DFT results

fluorite-type barium fluoride, (111) face, film thickness 18.0 Å by DFT-PBE -> conduction band minimum below the vacuum level 1.14 eV